IrC6N6H3 (P-31m): calculated and measured properties

Lattice constant c: calculated: HSE 5.655 Å | experiment: 5.86 Å (trigonal)
Lattice constant a: calculated: HSE 6.739 Å | experiment: 6.61 Å (trigonal)